Calculated properties

AlInN2 in I-42d, #122, Zr on the In site, 1-in-8 replacement by r²SCAN -> calculated max. energy gap near EF 1.972 eV, calculated electronic gap between occupied and empty levels 0.000 eV; vs experimental value: Al0.5In0.5N (alloy, wurtzite, P63mc): optical gap 2.56 eV (film, sputtered on sapphire, degenerate n-type 10^20-10^21 cm-3, Burstein-Moss shifted)
SnGe in P-3m1, #164 by rev-vdW-DF2 -> N(E) within ~0.2 eV of EF 0.233 states/eV per atom, mean carrier speed at the Fermi energy 4.493 10⁵ m/s
TaWN2 in P-6m2 by PET-OMat-S (machine-learned potential) -> volume 10.7 Å3/atom
GaAlPAs in P3m1, (11-20) surface, 5.9 Å film by PET-OMAD-S (machine-learned potential) -> specific surface energy 0.78 J/m²